Computed values

When S2 Se2 Ta1 W1 (#187) is calculated with DFT (LDA), the formation energy per atom is -0.87 eV atom⁻¹.
We ran PBEsol+D3(BJ) on Ba1 Mg1 Sr2 Te4 (#10) (remark: doubtful: it includes the strain energy of another functional's geometry) and found that its formation energy per atom is -1.42 eV atom⁻¹.